According to GGA-PBEsol, MgZn2S3 [Imm2] has a static dielectric constant ε_0 of 8.2.
According to GGA-PBEsol, anti-CdCl2-type cesium oxide (-1% biaxial strain in the (0001) plane) has a static dielectric constant ε_0 of 11.5.
According to GGA-PBE, ordered AlP0.875As0.125 [Cm] has a static dielectric constant ε_0 of 10.6.
At the GGA-PBEsol level, InGaAlP3 [P3m1] (remark: doubtful) shows a static dielectric constant ε_0 of 12.5.
At the r²SCAN level, Sc4InAlN6 [C2/m] (+2% uniaxial strain along [001], other dimensions held) shows a static dielectric constant ε_0 of 49.1.
According to r²SCAN, silver tetrafluoroborate (AgBF4) [Cmcm] has a static dielectric constant ε_0 of 5.2.
At the GGA-PBEsol level, ordered MgS0.5Se0.5 [P-4m2] (-1% biaxial strain in the (001) plane) shows a static dielectric constant ε_0 of 7.0.
At the GGA-PBEsol level, ordered TlCl0.5Br0.5 [R-3m] shows a static dielectric constant ε_0 of 19.2.
At the GGA-PBEsol level, Cu2ZnTiS4 [I-42m] (remark: doubtful) shows a static dielectric constant ε_0 of 14.7.
According to GGA-PBEsol, TiGeO4 [Cmmm] (remark: doubtful) has a static dielectric constant ε_0 of 65.2.
At the GGA-PBEsol level, ZrPtGe [F-43m] (at 4 GPa) shows a static dielectric constant ε_0 of 20.2.
At the GGA-PBEsol level, ordered Mg0.5Zn0.5O [P4/mmm] (+1.5% biaxial strain in the (001) plane) shows a static dielectric constant ε_0 of 18.6.